Relaxed structures from a DFT study of Cd on Si's site at the perfect 60° dislocation in Si (Fd-3m)

They can include metastable forms and reference structures, such as a clean host or a free molecule. Learned potentials proposed many of the starting structures, and made any amorphous part.

The defect in the dipole's cell (CdSi575, charge -2), relaxed in r2SCAN:
576
Lattice="18.2425 -18.9558 -1.0481 21.6862 18.9558 0.6063 0 0 15.3992" pbc="T T T"
Si 23.82 -0.404 -0.184
Si 25.963 0.44 -0.19
Si 17.615 -2.763 -0.064
Si 19.837 -16.206 0.01
Si 22.115 -15.402 0.021
Si 20.043 -6.721 0.048
Si 22.252 -5.925 0.044
Si 15.467 -3.6 0.005
Si 22.087 -3.56 -0.04
Si 24.291 -2.744 -0.023
Si 15.53 -15.412 0.072
Si 15.66 -13.069 0.139
Si 22.277 -13.038 0.07
Si 24.545 -12.276 0.108
Si 17.861 -12.243 0.089
Si 17.895 -9.887 0.106
Si 24.582 -9.888 0.104
Si 20.103 -9.083 0.08
Si 13.493 -6.839 0.145
Si 26.812 -6.681 0.11
Si 15.634 -5.954 0.086
Si 28.887 -3.346 0.094
Si 11.289 -3.181 0.142
Si 13.538 -9.158 0.177
Si 26.829 -9.091 0.16
Si 29.026 -5.762 0.16
Si 11.338 -9.89 0.345
Cd 31.339 -2.619 0.294
Si 10.886 -0.932 0.328
Si 9.12 -6.143 0.483
Si 38.807 -0.433 0.513
Si 34.595 0.458 0.529
Si 6.905 -6.784 0.605
Si 9.134 -3.856 0.588
Si 32.37 -0.203 0.555
Si 35.009 2.774 0.746
Si 4.979 -2.742 0.755
Si 30.802 3.823 0.909
Si 33.028 6.758 0.885
Si 5.43 -0.406 0.967
Si 7.703 0.316 1.035
Si 1.15 0.411 0.973
Si 30.813 6.113 1.007
Si 8.403 2.624 1.131
Si 28.594 9.865 1.143
Si 29.073 0.879 1.162
Si 28.648 3.129 1.343
Si 10.841 3.296 1.338
Si 10.843 5.751 1.291
Si 26.443 6.807 1.338
Si 13.084 9.074 1.304
Si 26.396 9.128 1.308
Si 15.377 12.28 1.349
Si 24.293 13.068 1.348
Si 17.674 5.912 1.427
Si 24.297 5.931 1.396
Si 13.093 6.645 1.353
Si 19.886 6.708 1.428
Si 19.831 9.071 1.396
Si 15.338 9.881 1.364
Si 22.043 9.876 1.374
Si 22.087 12.235 1.391
Si 17.654 13.026 1.405
Si 24.448 15.42 1.416
Si 15.62 2.726 1.491
Si 22.311 2.745 1.541
Si 17.829 3.546 1.511
Si 24.463 3.579 1.477
Si 17.825 15.393 1.452
Si 20.109 16.184 1.471
Si 13.969 -0.458 1.672
Si 20.534 -0.414 1.724
Si 16.108 0.388 1.66
Si 22.712 0.403 1.732
Si 27.184 -0.309 1.754
Si 18.743 -3.569 1.878
Si 14.367 -2.81 1.925
Si 20.925 -2.762 1.866
Si 16.551 -16.239 1.977
Si 18.781 -15.4 1.951
Si 18.942 -13.04 2.005
Si 21.176 -12.237 1.997
Si 21.219 -9.871 2.005
Si 16.796 -9.099 2.038
Si 23.453 -9.082 2.019
Si 16.732 -6.746 2.012
Si 23.409 -6.704 1.982
Si 18.915 -5.929 1.965
Si 25.637 -5.886 2.014
Si 12.355 -3.91 2.046
Si 25.48 -3.501 1.961
Si 27.698 -2.639 1.986
Si 14.587 -12.264 2.073
Si 14.613 -9.928 2.099
Si 27.976 -9.911 2.102
Si 30.217 -6.584 2.104
Si 12.429 -6.193 2.123
Si 32.512 -5.821 2.216
Si 10.234 -9.168 2.308
Si 31.197 0.756 2.304
Si 10.223 -6.866 2.367
Si 32.726 -3.43 2.35
Si 35.031 -2.749 2.368
Si 8.115 -2.949 2.548
Si 35.547 -0.421 2.452
Si 37.804 0.381 2.467
Si 5.856 -5.961 2.553
Si 5.927 -3.632 2.648
Si 33.97 3.615 2.685
Si 10.839 -0.899 2.773
Si 31.753 2.972 2.807
Si 34.065 5.944 2.785
Si 2.194 -0.399 2.899
Si 4.476 0.411 2.937
Si 8.561 -0.665 2.956
Si 4.963 2.746 2.994
Si 29.719 6.821 2.983
Si 29.695 9.125 3.039
Si 7.304 3.472 3.059
Si 7.426 5.862 3.09
Si 27.554 6.036 3.245
Si 9.712 6.609 3.192
Si 11.962 9.93 3.206
Si 25.306 9.932 3.226
Si 12.148 2.627 3.318
Si 14.283 5.881 3.298
Si 16.518 6.696 3.337
Si 23.191 6.725 3.319
Si 16.475 9.077 3.296
Si 23.133 9.08 3.293
Si 18.715 9.86 3.32
Si 18.764 12.228 3.326
Si 25.336 12.26 3.258
Si 21.004 13.027 3.327
Si 25.562 2.79 3.42
Si 14.393 3.497 3.379
Si 21.175 3.556 3.445
Si 27.654 3.709 3.372
Si 21.006 5.915 3.36
Si 21.186 15.386 3.385
Si 23.425 16.221 3.37
Si 12.683 0.306 3.499
Si 18.992 2.747 3.458
Si 17.216 -0.423 3.628
Si 19.38 0.4 3.62
Si 23.921 -0.392 3.682
Si 26.094 0.481 3.68
Si 22.076 -3.556 3.822
Si 17.624 -2.767 3.794
Si 24.28 -2.744 3.847
Si 19.845 -16.198 3.865
Si 15.487 -15.436 3.907
Si 22.119 -15.389 3.873
Si 22.283 -13.025 3.92
Si 17.85 -12.254 3.938
Si 20.099 -9.086 3.929
Si 20.042 -6.722 3.896
Si 15.634 -5.957 3.942
Si 22.252 -5.923 3.894
Si 15.478 -3.602 3.851
Si 29.073 -3.305 3.947
Si 11.212 -3 3.854
Si 15.642 -13.082 3.978
Si 24.552 -12.259 3.956
Si 17.889 -9.894 3.956
Si 24.596 -9.869 3.952
Si 26.849 -9.067 4.008
Si 26.835 -6.643 3.959
Si 29.085 -5.751 4.014
Si 13.544 -9.184 4.057
Si 13.507 -6.874 4.05
Si 11.337 -9.904 4.203
Si 31.521 -2.628 4.191
Si 32.085 -0.292 4.229
Si 9.129 -6.098 4.32
Si 34.429 0.411 4.333
Si 6.915 -6.758 4.446
Si 9.127 -3.798 4.411
Si 38.833 -0.437 4.377
Si 5.004 -2.744 4.622
Si 34.944 2.735 4.574
Si 33.021 6.744 4.746
Si 1.147 0.42 4.823
Si 30.805 3.811 4.805
Si 5.532 -0.419 4.859
Si 30.801 6.103 4.884
Si 7.875 0.294 4.973
Si 8.436 2.63 4.992
Si 28.597 9.888 4.988
Si 10.849 5.755 5.145
Si 26.428 6.85 5.134
Si 26.392 9.162 5.128
Si 10.856 3.303 5.197
Si 24.298 5.938 5.24
Si 13.097 6.647 5.202
Si 13.086 9.074 5.151
Si 19.831 9.07 5.246
Si 15.341 9.871 5.212
Si 22.044 9.875 5.225
Si 22.09 12.236 5.244
Si 15.38 12.268 5.196
Si 24.3 13.063 5.209
Si 15.609 2.727 5.338
Si 28.724 2.981 5.333
Si 24.451 3.584 5.331
Si 17.671 5.909 5.277
Si 19.885 6.705 5.281
Si 17.659 13.02 5.254
Si 17.87 15.384 5.322
Si 24.464 15.418 5.281
Si 20.138 16.18 5.333
Si 22.302 2.752 5.384
Si 17.825 3.541 5.361
Si 13.836 -0.502 5.495
Si 16.003 0.378 5.494
Si 22.711 0.409 5.548
Si 20.546 -0.415 5.555
Si 18.742 -3.573 5.736
Si 20.92 -2.763 5.722
Si 27.252 -0.32 5.678
Si 16.527 -16.24 5.817
Si 18.767 -15.404 5.797
Si 21.174 -12.238 5.848
Si 23.413 -6.701 5.831
Si 18.921 -5.931 5.817
Si 12.281 -3.74 5.809
Si 25.533 -3.504 5.786
Si 14.366 -2.812 5.761
Si 27.788 -2.641 5.838
Si 18.937 -13.044 5.854
Si 14.601 -12.281 5.928
Si 21.219 -9.871 5.855
Si 16.8 -9.099 5.889
Si 23.457 -9.081 5.869
Si 16.739 -6.744 5.863
Si 12.38 -6.065 5.94
Si 25.647 -5.886 5.866
Si 14.629 -9.955 5.958
Si 27.976 -9.909 5.953
Si 30.225 -6.603 5.967
Si 32.514 -5.86 6.069
Si 32.639 -3.467 6.118
Si 10.237 -9.146 6.151
Si 10.214 -6.843 6.208
Si 34.991 -2.757 6.185
Si 31.387 0.659 6.242
Si 35.48 -0.423 6.254
Si 37.766 0.38 6.291
Si 5.875 -5.958 6.409
Si 8.179 -2.949 6.42
Si 29.103 0.878 6.411
Si 5.975 -3.626 6.511
Si 34.013 3.619 6.545
Si 34.08 5.946 6.638
Si 2.18 -0.395 6.733
Si 4.439 0.426 6.749
Si 31.823 2.94 6.654
Si 4.966 2.753 6.837
Si 29.705 6.857 6.833
Si 8.764 -0.724 6.913
Si 7.306 3.488 6.899
Si 7.426 5.873 6.935
Si 29.695 9.155 6.887
Si 9.712 6.614 7.041
Si 27.578 3.885 7.142
Si 14.28 5.872 7.15
Si 27.503 6.169 7.065
Si 16.474 9.066 7.146
Si 23.14 9.08 7.143
Si 11.963 9.917 7.059
Si 25.324 9.907 7.087
Si 25.355 12.245 7.114
Si 12.15 2.595 7.177
Si 14.39 3.486 7.232
Si 21.014 5.913 7.211
Si 16.515 6.686 7.188
Si 23.2 6.727 7.17
Si 18.712 9.855 7.17
Si 18.761 12.222 7.178
Si 21.001 13.021 7.178
Si 21.192 15.379 7.244
Si 23.419 16.225 7.218
Si 18.995 2.745 7.306
Si 25.562 2.79 7.258
Si 21.18 3.553 7.299
Si 17.213 -0.418 7.442
Si 12.746 0.279 7.424
Si 19.391 0.398 7.449
Si 23.823 -0.402 7.514
Si 25.965 0.44 7.507
Si 17.606 -2.762 7.636
Si 19.841 -16.203 7.71
Si 22.119 -15.396 7.721
Si 20.043 -6.723 7.747
Si 22.254 -5.924 7.743
Si 15.46 -3.6 7.705
Si 22.097 -3.559 7.66
Si 24.308 -2.74 7.678
Si 15.499 -15.441 7.77
Si 15.646 -13.089 7.838
Si 22.284 -13.03 7.77
Si 17.851 -12.254 7.789
Si 24.554 -12.263 7.808
Si 17.891 -9.894 7.806
Si 24.597 -9.87 7.804
Si 20.101 -9.086 7.78
Si 13.492 -6.837 7.845
Si 26.841 -6.643 7.812
Si 15.632 -5.953 7.786
Si 29.092 -3.301 7.827
Si 11.289 -3.18 7.842
Si 13.538 -9.155 7.877
Si 26.851 -9.068 7.86
Si 29.094 -5.755 7.873
Si 11.338 -9.885 8.046
Si 31.54 -2.637 8.034
Si 10.886 -0.931 8.029
Si 9.12 -6.142 8.184
Si 38.81 -0.434 8.214
Si 32.238 -0.329 8.162
Si 34.517 0.39 8.222
Si 6.904 -6.782 8.309
Si 9.134 -3.855 8.288
Si 34.965 2.725 8.435
Si 4.988 -2.743 8.454
Si 30.802 3.837 8.613
Si 33.028 6.765 8.586
Si 5.434 -0.407 8.668
Si 7.706 0.316 8.735
Si 1.152 0.413 8.674
Si 30.813 6.123 8.712
Si 8.405 2.624 8.831
Si 29.056 0.905 8.862
Si 28.592 9.868 8.85
Si 28.646 3.154 9.046
Si 10.841 3.295 9.038
Si 10.843 5.748 8.99
Si 26.44 6.812 9.044
Si 13.085 9.064 9.003
Si 26.394 9.131 9.011
Si 24.295 13.065 9.047
Si 17.677 5.904 9.122
Si 24.296 5.932 9.097
Si 13.093 6.639 9.052
Si 19.887 6.706 9.127
Si 19.833 9.069 9.094
Si 15.341 9.86 9.06
Si 22.045 9.872 9.073
Si 22.089 12.231 9.091
Si 15.383 12.255 9.052
Si 17.657 13.017 9.104
Si 24.461 15.417 9.116
Si 15.619 2.725 9.19
Si 22.31 2.746 9.241
Si 17.83 3.541 9.208
Si 24.462 3.579 9.179
Si 17.832 15.385 9.159
Si 20.116 16.183 9.172
Si 13.969 -0.458 9.372
Si 20.533 -0.413 9.421
Si 16.107 0.388 9.359
Si 22.712 0.404 9.431
Si 27.185 -0.298 9.457
Si 18.773 -15.402 9.646
Si 18.738 -3.57 9.571
Si 25.536 -3.495 9.635
Si 14.363 -2.81 9.626
Si 20.918 -2.763 9.556
Si 16.539 -16.247 9.672
Si 18.94 -13.042 9.702
Si 21.175 -12.236 9.695
Si 21.222 -9.869 9.704
Si 16.793 -9.103 9.736
Si 23.458 -9.077 9.718
Si 16.73 -6.749 9.71
Si 23.416 -6.698 9.679
Si 18.912 -5.93 9.663
Si 25.649 -5.881 9.715
Si 12.353 -3.91 9.747
Si 27.785 -2.613 9.697
Si 14.582 -12.27 9.771
Si 14.61 -9.933 9.797
Si 27.975 -9.917 9.804
Si 30.225 -6.617 9.824
Si 12.428 -6.193 9.823
Si 32.517 -5.886 9.927
Si 32.634 -3.499 9.948
Si 10.233 -9.167 10.01
Si 34.987 -2.771 10.045
Si 31.179 0.697 9.993
Si 10.222 -6.866 10.069
Si 35.515 -0.443 10.141
Si 8.117 -2.949 10.25
Si 37.781 0.372 10.157
Si 5.856 -5.959 10.255
Si 5.929 -3.632 10.35
Si 33.968 3.604 10.378
Si 10.84 -0.9 10.475
Si 31.763 2.924 10.475
Si 34.062 5.935 10.48
Si 2.198 -0.4 10.597
Si 4.477 0.412 10.635
Si 8.562 -0.666 10.656
Si 4.965 2.746 10.693
Si 29.72 6.816 10.69
Si 29.696 9.122 10.744
Si 7.305 3.471 10.757
Si 7.426 5.861 10.789
Si 27.554 6.034 10.949
Si 9.711 6.605 10.892
Si 11.961 9.906 10.911
Si 25.305 9.932 10.929
Si 12.147 2.625 11.018
Si 14.284 5.877 10.999
Si 16.522 6.68 11.032
Si 23.19 6.724 11.02
Si 16.482 9.055 10.989
Si 23.133 9.079 10.994
Si 18.716 9.854 11.017
Si 18.766 12.222 11.028
Si 25.336 12.26 10.96
Si 21.006 13.023 11.024
Si 25.563 2.79 11.121
Si 14.393 3.494 11.079
Si 21.174 3.556 11.146
Si 27.657 3.707 11.083
Si 21.005 5.914 11.06
Si 21.2 15.382 11.079
Si 23.434 16.22 11.064
Si 12.684 0.305 11.199
Si 18.991 2.746 11.158
Si 17.216 -0.424 11.326
Si 19.38 0.399 11.319
Si 23.92 -0.392 11.378
Si 26.093 0.48 11.389
Si 15.478 -3.605 11.549
Si 22.076 -3.557 11.496
Si 17.623 -2.768 11.491
Si 24.281 -2.745 11.513
Si 19.841 -16.2 11.559
Si 15.482 -15.442 11.605
Si 22.116 -15.39 11.569
Si 22.281 -13.027 11.617
Si 17.847 -12.257 11.636
Si 20.098 -9.088 11.626
Si 20.04 -6.723 11.592
Si 15.633 -5.96 11.64
Si 22.25 -5.924 11.588
Si 11.212 -3.001 11.557
Si 15.639 -13.087 11.675
Si 24.55 -12.262 11.655
Si 17.888 -9.897 11.654
Si 24.594 -9.871 11.651
Si 26.847 -9.071 11.709
Si 13.506 -6.878 11.749
Si 26.833 -6.648 11.662
Si 29.083 -5.761 11.721
Si 29.075 -3.313 11.683
Si 13.541 -9.19 11.755
Si 11.335 -9.914 11.901
Si 31.535 -2.677 11.86
Si 32.083 -0.337 11.929
Si 9.129 -6.098 12.021
Si 34.422 0.398 12.032
Si 6.915 -6.758 12.147
Si 9.127 -3.798 12.114
Si 38.824 -0.441 12.064
Si 5.003 -2.743 12.322
Si 34.939 2.723 12.267
Si 33.019 6.732 12.443
Si 1.141 0.419 12.514
Si 30.818 3.757 12.49
Si 5.531 -0.419 12.558
Si 30.807 6.062 12.576
Si 7.874 0.293 12.673
Si 8.435 2.628 12.691
Si 28.597 9.888 12.689
Si 10.848 5.75 12.845
Si 26.429 6.848 12.837
Si 26.392 9.16 12.83
Si 10.855 3.3 12.896
Si 24.297 5.938 12.94
Si 13.095 6.639 12.904
Si 13.085 9.062 12.857
Si 19.83 9.069 12.948
Si 15.347 9.84 12.9
Si 22.043 9.875 12.925
Si 15.39 12.22 12.899
Si 22.088 12.236 12.944
Si 24.298 13.063 12.909
Si 15.609 2.725 13.039
Si 28.734 2.944 13.034
Si 24.451 3.583 13.031
Si 17.671 5.907 12.979
Si 19.884 6.705 12.981
Si 17.656 13.011 12.952
Si 17.859 15.377 13.002
Si 24.463 15.419 12.98
Si 20.13 16.177 13.007
Si 22.302 2.751 13.084
Si 17.825 3.54 13.062
Si 13.837 -0.503 13.195
Si 16.004 0.376 13.194
Si 22.711 0.407 13.248
Si 20.546 -0.415 13.253
Si 18.747 -3.573 13.429
Si 20.928 -2.763 13.411
Si 27.241 -0.34 13.382
Si 16.528 -16.243 13.513
Si 18.766 -15.407 13.493
Si 21.171 -12.243 13.545
Si 23.402 -6.711 13.527
Si 18.922 -5.932 13.515
Si 12.284 -3.743 13.509
Si 25.473 -3.517 13.457
Si 14.369 -2.813 13.462
Si 27.692 -2.675 13.525
Si 18.935 -13.046 13.551
Si 14.599 -12.287 13.627
Si 21.214 -9.876 13.553
Si 16.799 -9.101 13.587
Si 23.449 -9.089 13.568
Si 16.739 -6.746 13.561
Si 12.381 -6.069 13.639
Si 25.63 -5.898 13.563
Si 14.627 -9.959 13.656
Si 27.974 -9.912 13.654
Si 30.224 -6.596 13.677
Si 32.529 -5.87 13.739
Si 32.688 -3.512 13.742
Si 10.237 -9.151 13.849
Si 10.214 -6.847 13.907
Si 34.992 -2.774 13.858
Si 35.482 -0.435 13.951
Si 37.764 0.375 13.984
Si 31.401 0.592 13.969
Si 5.873 -5.956 14.109
Si 8.176 -2.949 14.122
Si 29.114 0.834 14.119
Si 5.971 -3.624 14.212
Si 34.012 3.604 14.245
Si 34.076 5.935 14.336
Si 2.173 -0.395 14.427
Si 4.435 0.424 14.445
Si 31.828 2.896 14.359
Si 4.962 2.751 14.534
Si 29.711 6.839 14.523
Si 8.762 -0.723 14.614
Si 7.303 3.486 14.598
Si 7.423 5.871 14.634
Si 29.698 9.141 14.58
Si 9.71 6.612 14.74
Si 27.587 3.867 14.838
Si 27.508 6.153 14.761
Si 16.472 9.069 14.85
Si 23.138 9.081 14.844
Si 11.96 9.923 14.759
Si 25.323 9.908 14.787
Si 25.354 12.247 14.814
Si 12.15 2.595 14.877
Si 14.39 3.486 14.933
Si 14.28 5.872 14.852
Si 21.014 5.913 14.911
Si 16.514 6.689 14.891
Si 23.199 6.727 14.87
Si 18.711 9.857 14.87
Si 18.76 12.224 14.879
Si 20.998 13.024 14.877
Si 21.177 15.383 14.933
Si 23.408 16.225 14.912
Si 18.995 2.746 15.008
Si 25.563 2.787 14.956
Si 21.18 3.553 14.999
Si 17.215 -0.42 15.142
Si 12.746 0.279 15.124
Si 19.392 0.398 15.15
